With r2SCAN meta-GGA, we obtain for chlorine in an interstitial site at the interface between SiO2 and Si(001), rough-interface model (0.84×10¹⁴ cm⁻²) (remark: another sort of site lies lower; an idealized interface; this method failed its lab check) a segregation energy (from the interior of Si) of -2.34 eV and a potential step from the dopant (rise of SiO2's bands against Si's) of -0.16 eV.

With r²SCAN+rVV10, we obtain for the Re(10-10)/1L-ZrSe3 contact (remark: the sheet didn't stay whole) a unrelaxed work of separation of 3.414 J/m², a spacing of 1.842 Å, a work function of the contact of 4.817 eV and a change of vacuum level on adding the sheet of 0.214 eV.

Calculations on TiAl/Cd2SeTe(001) with r²SCAN with HSE06 band edges (remark: this method failed a lab check: a barrier's change between two contacts on one III–V crystal; this method failed a lab check: a barrier's change between two nitrides or other such compounds on Si or Ge) yield an electron barrier of -0.04 eV and a hole barrier of 1.13 eV.

Calculations on the TaS2/1L-ZrSe2 contact with r²SCAN+rVV10 yield a unrelaxed work of separation of 0.267 J/m², a spacing of 3.307 Å, a work function of the contact of 6.130 eV and a change of vacuum level on adding the sheet of -0.179 eV.

Calculations on SiO2 with a Ta3Ir metal gate with r²SCAN with HSE06 band edges (remark: a learned potential made the glass; doubtful) yield a hole barrier of 5.196 eV.

With HSE06 hybrid DFT, we obtain for sulfur impurity on the Si site at the C49 TiSi2(021)/Si(110) interface (1.19×10¹⁴ cm⁻²) (remark: another sort of site lies lower; the contact is strongly strained; an idealized interface; the same calculation in r2SCAN failed its lab check) a segregation energy (from the interior of Si) of -2.40 eV, a segregation energy (from the interior of C49-TiSi2) of -1.34 eV and a partition energy (inside C49-TiSi2 less inside Si) of -1.06 eV.

Calculations on I4/mmm WSi2(001) on P63mc CdSe(11-20) with r²SCAN+rVV10 (remark: this method failed a lab check: work of separation) yield a work of separation of 1.05 J/m².

Calculations on the AlxGa1−xP (x = 0.0625)/AlxGa1−xP (x = 0.5) interface (substrate: Al0.5Ga0.5P(001)) with HSE06+SOC yield an electron barrier from the first layer into the second of -0.239 eV, a hole barrier from the first layer into the second of 0.272 eV, a computed first layer's gap of 2.200 eV and a computed second layer's gap of 2.233 eV.

Calculations on Y on AlGaAs2(110) with r2SCAN meta-GGA yield an interface energy of -2.63 J/m².

Calculations on beryllium substituted for aluminum or gallium at the interface between Al0.5Ga0.5As and the GaAs(001) substrate (1.56×10¹⁴ cm⁻²) with HSE06 hybrid DFT yield a segregation energy (from the interior of GaAs) of 0.03 eV, a segregation energy (from the interior of Al0.5Ga0.5As) of -0.15 eV and a partition energy (inside Al0.5Ga0.5As less inside GaAs) of 0.18 eV.

Calculations on a TaO2(110)/Sr2ZnN2(001) stack with r²SCAN+rVV10 (remark: this method failed a lab check: work of separation) yield a work of separation of 0.86 J/m².

Calculations on amorphous Ca2La2O5 on Si with r2SCAN meta-GGA (remark: a learned potential made the glass; this method failed its lab check) yield an insulator density of 4.470 g/cm³ and an insulator's optical permittivity of 3.623.

Calculations on Im-3m Fe(110) on P42/mnm MgF2(100) with r²SCAN+rVV10 (remark: this method failed a lab check: work of separation) yield a work of separation of 0.60 J/m².

Calculations on Fd-3m Ge(100) on Fm-3m SnF3(100) with r²SCAN+rVV10 yield a work of separation of 0.49 J/m², a shortest distance across of 1.98 Å and an interface dipole of -0.52 eV.

With r²SCAN+rVV10 with HSE06 band edges, we obtain for Sb2Se3(100)/PbS(100) a valence offset (film less substrate) of -1.03 eV.

With a dielectric-dependent hybrid+SOC, we obtain for the YScO3/Ba0.5Pb0.5Ti0.5Ge0.5O3 interface (substrate: Ba0.5Pb0.5Ti0.5Ge0.5O3(001)) a hole barrier from the first layer into the second of -0.677 eV, a computed first layer's gap of 6.783 eV and a computed second layer's gap of 3.446 eV.